Within r2SCAN meta-GGA, monoclinic-phase Hf0.5Zr0.5O2 (P21/c) with 3.12% of anion sites occupied by N and 3.12% by F (zero pressure, one Hf16Zr16O60N2F2 SQS) (remark: not checked against measurements) is found to have an energy difference from the polar Pca2_1 phase, E − E(Pca2_1) of -62.3 meV per formula unit. Within r2SCAN ΔSCF, a Zn atom (with a share of the trapped electrons; neighbours O at 1.95, 2.01 and 2.07 Å; nearest metal Zn at 2.53 Å; 1.65 Å from the defect) at an O vacancy (charge 0; the missing O was bonded to 1 In and 3 Zn; nearest metals Zn at 1.5 Å, Zn at 1.7 Å, Zn at 1.8 Å, In at 2.8 Å and In at 2.9 Å) in indium zinc oxide (amorphous, 1 In per 2 Zn) (remark: not checked against measurements; a learned potential made the glass) is found to have a Zn 2p core-level binding energy shift relative to the Zn average in the defect-free film of 0.12 eV. A Zn atom (bonded to 4 O; 2.03 Å from the defect) at an O vacancy (charge +2; the missing O was bonded to 1 In and 2 Zn; nearest metals Zn at 2.0 Å, Zn at 2.1 Å, In at 2.3 Å, Zn at 3.2 Å and In at 3.6 Å) in indium zinc oxide (amorphous, 5 In per 1 Zn) was studied in r2SCAN meta-GGA (remark: such values missed their lab check; a learned potential made the glass), where its ⁶⁷Zn quadrupolar coupling constant C_Q equals -27.6 MHz and its asymmetry parameter η of the electric field gradient tensor equals 0.53. Within rev-vdW-DF2, solid Co(C6H12N3S2)3 (C6H12N3S2 has SMILES CN(C)C(=S)N=C([S-])N(C)C) (molecular crystal, space group Pca21, 4 formula units per primitive cell) is found to have a wavenumber of the softest optical mode at Γ of 13 cm^-1. Within transition-state theory on RPBE with r2SCAN+rVV10's prefactor, one adsorbed Bi atom on an Nb(110) substrate (remark: the same calculation in r2SCAN+rVV10 missed its lab check on barriers) is found to have a per-path rate constant for hopping in the lowest-barrier direction at 25 °C of 1.8e+07 s⁻¹, a per-path rate constant for hopping in the lowest-barrier direction at 100 °C of 1.6e+08 s⁻¹, a per-path rate constant for hopping in the lowest-barrier direction at 250 °C of 2.1e+09 s⁻¹ and a per-path rate constant for hopping in the lowest-barrier direction at 400 °C of 8.5e+09 s⁻¹. an O-vacancy complex with 2 N in place of 2 neighboring O, near the interface between amorphous La2O3 and the amorphous SiO2 beneath it (d_int = 1.8 Å (in a-La2O3, from interface #1)) was studied in HSE06 hybrid DFT (remark: one site in one model), where its total spin magnetic moment (q = -1) equals 1 Bohr magnetons and its highest Hirshfeld atomic spin density, on La, q = -1 equals 0.26 Bohr magnetons. Within LAK on r2SCAN geometries, an O atom (bonded to 4 In; 3.80 Å from the defect) at interstitial H (charge +1; as a hydroxyl; nearest metals In at 2.4 Å, In at 2.6 Å, In at 2.6 Å, In at 2.8 Å and In at 2.9 Å) in amorphous In-Ga oxide (In:Ga = 3:1) (remark: such values missed their lab check; a learned potential made the glass) is found to have an electric quadrupole coupling constant C_Q of the O-17 nucleus of 1.62 MHz. N2H4* → NH2NH* + H* on Rh(211) precovered with 5.6 Cl/nm² (surface cell area 1.07 nm²) was studied in harmonic transition-state theory on r2SCAN+rVV10//rev-vdW-DF2 (remark: the same calculation in rev-vdW-DF2 missed its lab check on clean surfaces' barriers; the layer rearranges into a higher form than its reference, and a lower one may exist; the slab's lower magnetic state isn't used), where its log10 k_fwd (s⁻¹) at 200 °C equals 4.4, its log10 k_fwd (s⁻¹) at 300 °C equals 5.9, its log10 k_fwd (s⁻¹) at 400 °C equals 7.1 and its log10 of the reverse rate constant in s⁻¹ at 300 °C, per site at unit coverages equals 5.6.